Calculated properties

compound & method & remark & length of the breaking Si-I bond in the transition state [Å] & magnitude of the TS imaginary frequency with the slab atoms held fixed [cm-1] & Q$_{ads}$^TS (Bader, net) [e] & ZPE(TS) − ZPE(reactant state) [eV] \\
\hline
the reaction SiIN(C(CH3)(NCH(CH3)2))(CH(CH3)2)* → SiN(C(CH3)(NCH(CH3)2))(CH(CH3)2)* + I* on Co/Si-terminated CoSi2(110) & rev-vdW-DF2 & the barrier may be too low, as DFT didn't follow the whole path & 3.39 & 20 & -0.32 & -0.03 \\